First-principles data

## α-cristobalite SiO2(101) surface with a single-silanol density of 4.9 nm⁻², reaction O-Fe(C5H5)* + H2O → O-Fe(OH)* + CpH (co-reactant's ligand exchange; following O-H* + FeCp2 → O-Fe(C5H5)* + CpH; the grafted Fe is bonded to one O and one OH of the surface), 1.63 nm² surface cell
transition-state theory on HSE06-D3(BJ)//r2SCAN+rVV10 results
remark: r2SCAN+rVV10 missed its lab check on barriers; the products lie above the transition state
log10 of the rate of crossing the barrier in s⁻¹ (from the gas at 1 Torr, per free site, 100 °C): 5.0
log10 of the rate of crossing the barrier in s⁻¹ (from the gas at 1 Torr, per free site, 200 °C): 4.4
log10 of the rate of crossing the barrier in s⁻¹ (from the gas at 1 Torr, per free site, 300 °C): 4.0
log10 of the rate of crossing the barrier in s⁻¹ (from the gas at 1 Torr, per free site, 400 °C): 3.7
log10 of the rate constant of crossing the barrier in s⁻¹ (from an intermediate, 100 °C): 3.8
log10 of the rate constant of crossing the barrier in s⁻¹ (from an intermediate, 200 °C): 5.6